Simulation summary

Within HSE06-D3(BJ)//r²SCAN+rVV10, the reaction Co* + Cl* + HBr(g) → CoBr* + HCl(g) at a top Co atom (originally bonded to 5 Cl) on CoCl₂ (101̄4) (1.49 nm² cell) (remark: not checked against measurements) is found to have a ligand-uptake reaction energy of -0.16 eV.

Within detailed balance with unit sticking on r²SCAN+rVV10//rev-vdW-DF2, CH₃I/W(110) (remark: the same calculation in rev-vdW-DF2 missed its lab check on binding energies) is found to have a log10 of the desorption rate constant in s⁻¹ at 200 °C of 0.7, a log10 of the desorption rate constant in s⁻¹ at 300 °C of 3.1 and a log10 of the desorption rate constant in s⁻¹ at 400 °C of 4.9.

Within PBE0-D3(BJ), the gas-phase reaction Si(NMe2)3(NEt2) → Si(NHEt)(NMe2)3 + C2H4 (remark: not checked against measurements) is found to have an enthalpy of reaction at 298 K of 87.4 kJ mol⁻¹ and a ΔrS(298 K, 1 bar) of 173 J/(mol K).

Within transition-state theory on rev-vdW-DF2//r²SCAN+rVV10, the reaction O-H* + Si3H8 → O-SiH(SiH3)2* + H2 on OH-terminated amorphous SiO₂ (4.1 OH nm⁻²) (1.45 nm² cell, gas at 10 Pa) (remark: this method missed its lab check on sticking probabilities; one patch of a glass that a learned potential made; the slab has a lower form) is found to have an Arrhenius activation energy Ea with the adsorbed state as initial state, T = 250 °C of 1.41 eV, a lg(k/s⁻¹) for the reaction starting from the adsorbed state, 250 °C of -1.8, a log10 kr (reverse reaction, kr in s⁻¹) at 250 °C of -9.4 and a log10 of the reactive sticking probability at 250 °C of -14.0.

the reaction Al(N(CH3)2)(Me-amd)* → Al(N(CH3)2)* + Me-amd* on Al-terminated θ-CuAl2(001) (Me-amd: N,N'-dimethylacetamidinate) was studied in RPBE//rev-vdW-DF2, where its reaction barrier measured from the adsorbed reactant equals 0.30 eV.

Cl⁻ production by DEA to gas-phase SiClBr₂I with SiBr₂I as the neutral fragment was studied in B2GP-PLYP-D3(BJ)//ωB97X-D3(BJ) (remark: not checked against measurements), where its Eth (thermochemical, 0 K) equals 0.84 eV.

Within r²SCAN ΔSCF, Ga on Al's site next to interstitial H in α-Al2O3 in R-3c (charge -1, atom: O with 3 Al at 1.83 to 1.94 Å and 1 Ga at 1.95 Å, 2.0 Å from the defect) (remark: such values missed their lab check) is found to have a ΔBE(O 1s) vs. defect-free bulk of -0.80 eV, an initial-state contribution to the O 1s core-level shift relative to the perfect crystal of -0.58 eV and a core-hole screening component of the oxygen 1s XPS chemical shift vs. the defect-free crystal of -0.22 eV.

Within r²SCAN+rVV10, the etch step *RuCl2 + *Cl → RuCl3(g) (the Ru is an adatom, and takes Cl from the terrace) on Ru(0001) with its terrace covered by 4.0 Cl per nm² (1.01 nm² cell) (remark: not checked against measurements; a structure isn't fully relaxed; other bonds change too) is found to have an activation energy of 0.91 eV and a reverse activation barrier relative to the adsorbed products of 0.51 eV.